Computed values

- yttrium iodide (YI<sub>3</sub>) (space group #148), nanosheet, 1 layer: LDA (remark: doubtful: it includes the strain energy of another functional's geometry) formation energy -1.76 eV/atom